transition-state theory on optB88-vdW//r2SCAN+rVV10 predicts that the reaction [C5H7O2]* + Ru(chd)(CO)3 → [C5H7O2]Ru(chd)(CO)2* + CO (Ru(chd)(CO)3 = tricarbonyl(1,3-cyclohexadiene)ruthenium) at a full inhibitor layer of acetylacetone (enol) (bound by Hacac → C5H7O2* + ½ H2; 3.4 per nm²), less one molecule per cell, on bare TiN(100) (1.78 nm² cell, gas at 10 Pa) (remark: not checked against measurements; from a constrained structure, not a true saddle; its electronic state is in doubt; the final products' energy is unknown; with estimated vibrations) has a log10 of the net turnover frequency in s⁻¹ at 150 °C, neglecting competing reactions of -23.2, a log10 of the net turnover frequency in s⁻¹ at 250 °C, neglecting competing reactions of -19.2 and a log10 of the net turnover frequency in s⁻¹ at 350 °C, neglecting competing reactions of -16.4.

DFT-PBEsol predicts that interfacial Si at coincident Ru(0001)/w-AlN(000-1) (N-terminated) (interfacial solute density of one atom per 0.76 nm², 4:3 surface cells in coincidence at 30°, AlN side strained by 0.5% and 0.5%) (remark: the same calculation in r2SCAN missed its lab check; an idealized interface, with no sites tried inside the AlN) has a change in ideal work of separation per segregant atom, Rice-Wang thermodynamic model, segregant on the Ru fracture surface (negative if embrittling) of -0.44 eV.